Computed values

* Pb6CdZnSe8 (No. 10), +1.5% biaxial strain in the (001) plane: GFN1-xTB (tight binding) E_strained − E_unstrained 2.756 meV/atom, mean biaxial stress (tension positive) 0.981 GPa
* LiLaPbP2 (No. 47), -1.5% biaxial strain in the (001) plane: GGA-PBE (remark: doubtful) E_strained − E_unstrained 4.675 meV/atom
* ZrSi2O6 (No. 21), -3% uniaxial strain along [010], other dimensions held: GGA-PBEsol E_strained − E_unstrained 6.434 meV/atom, stress along the uniaxial loading direction (positive for tension) -3.632 GPa
* Al3InP4 (No. 215), +0.5% biaxial strain in the (001) plane: SevenNet-l3i5 (machine-learned potential) E_strained − E_unstrained 0.364 meV/atom, mean biaxial stress (tension positive) 0.522 GPa
* Mg2ZnO3 (No. 187), +2.4% uniaxial strain along [1-100]: rigid-ion Morse (force field) E_strained − E_unstrained 1.196 meV/atom, stress along the uniaxial loading direction (positive for tension) 1.538 GPa
* Hf2Zr3C5 (No. 166), -1% uniaxial strain along [1-100]: PET-OMAD-S (machine-learned potential) E_strained − E_unstrained 1.311 meV/atom, stress along the uniaxial loading direction (positive for tension) -3.345 GPa
* VSe2, isolated sheet, -0.5% uniaxial strain along a shortest lattice vector: GGA-PBEsol (remark: not the ground state) E_strained − E_unstrained 0.256 meV/atom, in-plane uniaxial stress (+ tensile, − compressive) -0.409 N/m
* Co3PdB2 (No. 42), -3% uniaxial strain along [001]: PET-OMat-S (machine-learned potential) E_strained − E_unstrained 7.857 meV/atom, stress along the uniaxial loading direction (positive for tension) -8.995 GPa